Calculated properties

A sheet of TaPtSe3Te (Cm) (2 layers) was studied in r2SCAN+SOC (remark: doubtful), where its WF equals 4.35 eV.
The (110) surface of FeCo5 (P4/mmm) (3.5 Å film) was studied in HSE06 hybrid DFT (remark: doubtful: the cells may be in different spin or electronic states, so their differences needn't come from the stated change), where its WF equals 4.05 eV.
Within DFT (PBEsol), the (1 1 0) La4Ir2Rh surface (C2/m) (12.2 Å slab) is found to have a WF of 2.70 eV.
Within DFT (PBEsol), the (1 0 0) AgCu9 surface (C2/m) (16.2 Å slab) is found to have a WF of 4.37 eV.
the (11-20) BaRu2O6 surface (P-31m) (10.6 Å slab) was studied in r2SCAN meta-GGA, where its WF equals 5.01 eV.
Within r2SCAN+rVV10, the (1 0 0) RuCrO4 surface (Cmmm) (12.6 Å slab) (remark: doubtful) is found to have a WF of 6.20 eV.
Within r2SCAN+SOC, the (0 0 1) Rh6Zn5B surface (Immm) (12.2 Å slab) is found to have a WF of 4.68 eV.
A slab model of the (001) surface of PtCu4 (~7 Å thick, outermost Cu replaced by Ag) was studied in DFT (PBEsol), where its WF equals 4.91 eV.
Within DFT (PBEsol), the (1 1 0) Sc3RhNi2 surface (P4/mmm) (8.9 Å slab) is found to have a WF of 3.77 eV.
The (10-10) surface of TaWCo4 (P63mc) (4.0 Å film) was studied in DFT (PBEsol), where its WF equals 4.27 eV.
A slab model of the (101) surface of Ti3RuZn2 (around 9 Å thick, {310} surface in the parent cubic setting, substitutional Zr on the outermost Ti sites) was studied in WC (remark: doubtful), where its WF equals 3.11 eV.
The (100) surface of CaAg2GeSi (I4mm) (6.4 Å film) was studied in HSE03, where its WF equals 4.03 eV.
Within HSE06 hybrid DFT, the (110) surface of Y8FeGa2 (C2/m) (14.3 Å film) is found to have a WF of 3.11 eV.
Within r2SCAN+D3(BJ), the (0 1 0) Y2Rh2In surface (Immm) (5.8 Å slab) is found to have a WF of 3.78 eV.
the (1 1 0) Y4Sc3 surface (I4/mmm) (12.1 Å slab) was studied in r2SCAN meta-GGA, where its WF equals 2.77 eV.
Within mBEEF, a slab model of the (100) surface of Mo2CoB2 (approximately 11 Å thick) is found to have a WF of 4.45 eV.